First-principles data

Crystal; Symmetry; System; Theory; Remark; Result
conversion of adsorbed CH3OH to adsorbed CH2OH plus adsorbed hydrogen on Ru(10-15) covered beforehand by 2.2 TMM per nm²; -; 1.35 nm² cell, tmm: trimethylenemethane; rev-vdW-DF2; "not checked against measurements; the layer rearranges into a lower form than its reference; the layer has a lower arrangement that the search missed; the search may have missed a lower arrangement of the layer"; reaction energy (each species adsorbed separately) -0.28 eV
IrCl adsorbed on Si-terminated IrSi(011) (axes b < a < c) precovered with 2.5 Cl per nm²; -; in-plane cell area 1.57 nm²; rev-vdW-DF2; -; "net Bader charge on the adsorbate -0.86 e; work function change on adsorption 0.11 eV; highest harmonic wavenumber of the adsorbate 356 cm-1"
a 3-atom Ta cluster on monolayer WS2; -; lowest form found, unreacted with the surface; rev-vdW-DF2; "the same calculation in r2SCAN+rVV10 missed its lab check; the intact adatom is only metastable; rests on an intact structure that is metastable against reacting with the surface"; binding energy per atom against isolated adatoms (positive if bound) 2.54 eV
zinc blende Al0.75Sc0.25N with Mg on 4.17% of the cation sites and Zr on 4.17% of the cation sites; -; stress-free, one quasi-random Al32Sc12Zr2Mg2N48 cell; r²SCAN+rVV10; -; volume per cation site 23.22 Å³
amorphous multicomponent oxide with In, Ga and Zn cations in a mole ratio of 5:1:6; -; "In atom (bonded to 6 O; 3.85 Å from the defect) at interstitial H (charge -1; as H on metal; nearest metals Zn at 1.6 Å, Zn at 1.9 Å, In at 2.0 Å, Zn at 2.2 Å and In at 3.4 Å)"; HSE06 on r²SCAN geometries; "such values missed their lab check, which had only other elements; a learned potential made the glass; usually not the lowest form at this charge"; quadrupole coupling C_Q of ¹¹⁵In 164 MHz
amorphous multicomponent oxide with In, Ga and Zn cations in a mole ratio of 1:3:6; -; "O atom (bonded to 2 Ga and 1 Zn; 3.56 Å from the defect) at interstitial H (charge -1; as H on metal; nearest metals Zn at 1.7 Å, Zn at 1.9 Å, Zn at 2.0 Å, Zn at 3.1 Å and Zn at 3.4 Å)"; HSE06 on r²SCAN geometries; "such values missed their lab check; a learned potential made the glass; usually not the lowest form at this charge; includes a lasting rearrangement of the glass"; quadrupole coupling C_Q of ¹⁷O 5.24 MHz
reaction IrCp(CO)2* + O* → Ir(cyclo[CCHCHCHCH])(CO)2* + OH* on Ir(111) precovered with 5.0 O per nm²; -; in-plane cell area 1.61 nm²; RPBE//rev-vdW-DF2; the clean surface's cell may differ in width; energy of the transition state less that on the clean surface, both relative to the gas 1.05 eV
rutile SnO2; P42/mnm; Sb on Sn's site next to a vacancy of Sn, charge -2, spin 1/2, about C1 symmetry, nucleus: Sb with 6 O at 1.88 to 2.07 Å, part of the defect, 5.11 Å from the atom with the most spin; r²SCAN on HSE06 geometries; not fully relaxed; net spin on the atom (in its Voronoi cell) 0.000 electrons
the reaction Co(tmeda)Cl2* → Co(CH3N(CH3)CH2CHN(CH3)CH3)Cl2* + H* on Si-terminated CoSi2(111) precovered with 6.1 I per nm²; -; 1.49 nm² cell, tmeda: tetramethylethylenediamine; r²SCAN+rVV10//rev-vdW-DF2; "the same calculation in rev-vdW-DF2 missed its lab check on clean surfaces' barriers; the barrier may be too high, as the path starts above the reactants' lowest state; the layer rearranges into a higher form than its reference, and a lower one may exist; the search may have missed a lower arrangement of the layer; the clean surface was searched harder than the layer; it binds differently on the clean surface; the clean surface's value is doubtful"; energy of the transition state less that on the clean surface, both relative to the gas 2.99 eV
amorphous In-Ga-Zn oxide (In:Ga:Zn = 3:1:1); -; "O atom (bonded to 3 In; 3.69 Å from the defect) at interstitial H (charge -1; as a hydroxyl; nearest metals Zn at 2.4 Å, Zn at 2.7 Å, In at 2.7 Å, In at 2.9 Å and In at 2.9 Å)"; HSE06 on r²SCAN geometries; "such values missed their lab check; a learned potential made the glass; metals trap two of the electrons, and in HSE06 such forms are almost never as stable as charge +1; includes a lasting rearrangement of the glass; the sign means little, as η is near 1"; quadrupole coupling C_Q of ¹⁷O 5.00 MHz
monoclinic ZrO2; P21/c; N on O's site next to Ta on Zr's site, charge -1, spin 1/2, on the O site with 4 Zr at a mean 2.21 Å, about C1 symmetry, nucleus: Zr with 6 O at 2.07 to 2.32 Å and 1 N at 2.19 Å, 3.26 Å from the atom with the most spin; PBEsol on HSE06 geometries; "hardly checked against measurements for such a metal; the isotropic part lacks core polarization"; axial ⁹¹Zr hyperfine coupling b (A∥ = a + 2b) 3.03 MHz
a single Si adatom on Zr(0001); -; -; RPBE; "not checked against measurements; the program warned about an electronic state; the slab's magnetism may be an artefact"; adsorption energy from the free atom (negative if bound) -4.631 eV